DFT results

Crystal; Symmetry; System; Functional; Remark; Result
InHf2N; P6_3/mmc, #194; -; DFT-PBEsol; -; "lowest zone-center optical phonon frequency (negative if imaginary) 50.39 1/cm; ρph(300 K) in the ab plane 22.10 μΩ cm; phonon contribution to the c-axis resistivity at 300 K 25.24 μΩ cm; electron-phonon coupling constant λ 0.329; electron mean free path at 300 K 8.373 nm"
GaInSb2; Cm, #8; -; DFT-r2SCAN; -; lowest zone-center optical phonon frequency (negative if imaginary) 32.12 1/cm
In3BAsSb3; R3m, #160; -; MACE-MPA-0 (machine-learned potential); -; lowest zone-center optical phonon frequency (negative if imaginary) 30.20 1/cm
SnNa2TeO6; R3, #146; +2% uniaxial strain parallel to [0001]; DFT-r2SCAN; -; "lowest zone-center optical phonon frequency (negative if imaginary) 142.9 1/cm; mean high-frequency relative permittivity 3.062; long-wavelength refractive index n∞ averaged over polarisation directions 1.750; optical birefringence (extraordinary minus ordinary) -0.196"
Co4Ir; R-3m, #166; -; PET-OMat-S (machine-learned potential); -; lowest zone-center optical phonon frequency (negative if imaginary) 74.66 1/cm
SnOsVLi; F-43m, #216; -; DFT-PBEsol; -; "lowest zone-center optical phonon frequency (negative if imaginary) 180.2 1/cm; average lattice thermal conductivity at 300 K 10.98 W m⁻¹ K⁻¹; mean κ_lat of the monoisotopic crystal at T = 300 K 11.20 W m⁻¹ K⁻¹"
AlRuTa2; Immm, #71; -; MACE-MPA-0 (machine-learned potential); -; lowest zone-center optical phonon frequency (negative if imaginary) 100.1 1/cm
Co2MnSn; Fm-3m; -; DFT-r2SCAN; -; lowest zone-center optical phonon frequency (negative if imaginary) 209.1 1/cm
TiAg3NaS4; P-43m, #215; -; DFT-r2SCAN; -; "lowest zone-center optical phonon frequency (negative if imaginary) 34.40 1/cm; mean high-frequency relative permittivity 5.012; long-wavelength refractive index n∞ averaged over polarisation directions 2.239; optical birefringence (extraordinary minus ordinary) 0.000"
Ni4CaO8; R-3m, #166; +1% equibiaxial strain in (0001); DFT-r2SCAN; -; lowest zone-center optical phonon frequency (negative if imaginary) 145.3 1/cm
magnesium azide; Fddd, #70; -; DFT-r2SCAN; -; "lowest zone-center optical phonon frequency (negative if imaginary) 25.85 1/cm; mean high-frequency relative permittivity 2.267; long-wavelength refractive index n∞ averaged over polarisation directions 1.506"
Ni3In2Te2; R-3m; -; SevenNet-0 (machine-learned potential); -; lowest zone-center optical phonon frequency (negative if imaginary) -39.68 1/cm
CH3Cl; Cmc21; at 6 GPa; PET-OMat-S+D3(BJ) (machine-learned potential); -; lowest zone-center optical phonon frequency (negative if imaginary) 115.1 1/cm
CuLa2LiO2Te2; P-4m2, #115; -; DFT-PBEsol; -; "lowest zone-center optical phonon frequency (negative if imaginary) 65.59 1/cm; mean high-frequency relative permittivity 7.945; long-wavelength refractive index n∞ averaged over polarisation directions 2.819"
MoTi2Ge2Si4; C222, #21; -; MACE-MPA-0 (machine-learned potential); -; lowest zone-center optical phonon frequency (negative if imaginary) 150.8 1/cm
Cu2BaSi; R-3m, #166; -; MACE-MPA-0 (machine-learned potential); -; lowest zone-center optical phonon frequency (negative if imaginary) 61.48 1/cm
Na3Rb2CsAs2; R-3m, #166; -; DFT-r2SCAN; -; lowest zone-center optical phonon frequency (negative if imaginary) -28.29 1/cm
ZnMgS2; I-42d, #122; -; DFT-r2SCAN; -; "lowest zone-center optical phonon frequency (negative if imaginary) 102.7 1/cm; average lattice thermal conductivity at 300 K 14.38 W m⁻¹ K⁻¹; in-plane (⊥ c) lattice thermal conductivity at 300 K 14.31 W m⁻¹ K⁻¹; phonon thermal conductivity along the c-axis at 300 K 14.52 W m⁻¹ K⁻¹; mean κ_lat of the monoisotopic crystal at T = 300 K 14.86 W m⁻¹ K⁻¹"
TlBiSe3; R3m, #160; -; rVV10; -; lowest zone-center optical phonon frequency (negative if imaginary) 33.35 1/cm
Cu3Au-type Cu3Pt; -; -; DFT-HSE06; -; lowest zone-center optical phonon frequency (negative if imaginary) 138.8 1/cm
NbAgCo4; F-43m; on the lattice of NbAgCu4; HSEsol; doubtful; lowest zone-center optical phonon frequency (negative if imaginary) -303.2 1/cm
FeVNb; Imma, #74; +1.2% equibiaxial strain in (010); DFT-HSE06; -; lowest zone-center optical phonon frequency (negative if imaginary) 72.02 1/cm
AgAuCaLa; F-43m, #216; -; DFT-PBEsol; -; "lowest zone-center optical phonon frequency (negative if imaginary) 51.24 1/cm; electron-phonon coupling constant λ 0.471; electron mean free path at 300 K 5.319 nm"
L12 CoNi3; Pm-3m, #221; +2.4% equibiaxial strain in (001); DFT-PBEsol; -; lowest zone-center optical phonon frequency (negative if imaginary) 177.3 1/cm
Ti6AlSb2; P-62m; -; DFT-PBEsol; -; lowest zone-center optical phonon frequency (negative if imaginary) 109.8 1/cm
rhombohedral cesium germanium bromide; R3m, #160; -; DFT-PBEsol; -; lowest zone-center optical phonon frequency (negative if imaginary) 40.46 1/cm
CuPdBa2Sb2; P-6m2, #187; -; PET-OMAD-S (machine-learned potential); -; lowest zone-center optical phonon frequency (negative if imaginary) 53.62 1/cm
Zr3TaN4; Pmm2; -; DFT-PBEsol; -; "lowest zone-center optical phonon frequency (negative if imaginary) 144.6 1/cm; electron-phonon coupling constant λ 0.401; electron mean free path at 300 K 7.535 nm"
alpha-Pd3Nb; -; -; PET-OMat-S (machine-learned potential); -; lowest zone-center optical phonon frequency (negative if imaginary) 145.9 1/cm
Rb2SnF2Cl4; C2/m; -; AM05; -; lowest zone-center optical phonon frequency (negative if imaginary) -57.40 1/cm
ZnAg2Sc3; P4/mmm, #123; lattice fixed to that of Sc3Cu2Zn; DFT-HSE06; -; lowest zone-center optical phonon frequency (negative if imaginary) 94.85 1/cm
Al3PTe2; I4/mmm, #139; -; DFT-r2SCAN; doubtful: this method may have relaxed the cell to another structure than the given one; lowest zone-center optical phonon frequency (negative if imaginary) 46.17 1/cm